Task: estimate the r2SCAN+rVV10 result for a polar o-phase (Pca21) ZrO₂ (111) film with 6 layers of metal ions and vacuum on both sides (Ps ∥ c, OH⁻-covered positive face and H⁺-covered negative face (1 each), 2 Gd on Zr and 1 V_O per 46 Å² cell, dopants in the surface cation layer under the OH⁻) (remark: not checked against measurements; includes a lasting rearrangement of the host).
Answer: dissolution energy of bixbyite Gd₂O₃ with displaced host cations forming monoclinic ZrO₂ -0.881 eV per Gd